First-principles data

SH on hydroxylated α-cristobalite SiO₂(101) with 4.9 Q3 silanols per nm², molecular adsorption, coverage 0.61 nm⁻²
functional: ωB97M-V//r2SCAN+rVV10
remark: the same calculation in r2SCAN+rVV10 missed its lab check
adsorption energy (negative if bound): -0.26 eV

EtOH adsorbed on Ru(0001), with a full layer of H in fcc hollows, molecular adsorption, coverage 0.99 nm⁻²
functional: RPA@PBEsol//r2SCAN+rVV10
remark: not checked against measurements
adsorption energy (negative if bound): -0.20 eV

AsH₃ on the 2×1 reconstructed Si(100) surface terminated by one F per dimer atom, molecular adsorption, coverage 0.85 nm⁻²
functional: HSE06-D3//r2SCAN+rVV10
remark: not checked against measurements
adsorption energy (negative if bound): -0.34 eV

adsorbed CH₃Cl on hydroxylated alpha-Al₂O₃(0001), 15.3 bridging OH/nm², molecular adsorption, coverage 0.73 nm⁻²
functional: rev-vdW-DF2//r2SCAN+rVV10
remark: not checked against measurements
adsorption energy (negative if bound): -0.36 eV

MeOH adsorbed on fluorinated monoclinic HfO2(001), with 7.6 bridging F per nm², coverage 0.95 per nm², intact
functional: r2SCAN+rVV10
remark: not checked against measurements; one of several forms of this termination; the surface is metastable, as it has a lower form
adsorption energy (negative if bound): -1.54 eV

Mo(110) with adsorbed SiCl₄ and no other surface species or termination layer, molecular adsorption, coverage 0.89 nm⁻²
functional: vdW-DF2
remark: the same calculation in r2SCAN+rVV10 missed its lab check; at best metastable, as a reacted form is lower in r2SCAN+rVV10
adsorption energy (negative if bound): -0.39 eV